[HSE06] MgCdSn2F12 (I4/mmm) (remark: doubtful: it includes the strain energy of another functional's geometry): MgSnF6–CdSnF6 mixing energy (P4/mmm endmembers as reference) = -16.19 meV per atom